Calculated properties

Within r2SCAN, a Ga atom (with a share of the trapped electrons; neighbours O at 1.84, 1.84 and 1.95 Å; nearest metal In at 2.68 Å; 1.63 Å from the defect) at an O vacancy (charge 0; the missing O was bonded to 1 In and 2 Ga; nearest metals In at 1.6 Å, Ga at 1.6 Å, Ga at 2.5 Å, Ga at 3.3 Å and Ga at 3.6 Å) in a-InGaZnO4 at a low density of 4.75 g/cm³ (remark: a learned potential made the glass; includes a lasting rearrangement of the glass) is found to have a s-electron gain inside the atomic sphere vs. the same atom with no defect of 0.07.